According to r2SCAN meta-GGA, YFe2S2 (#164) (remark: the magnetic order is undecided) has a largest local moment of 2.77 μ_B, a μ0M of 0.00 T, an absolute value of the spin polarization at EF of 0.0 % and a min(E_non-FM) − EFM of -3.8 meV per magnetic atom.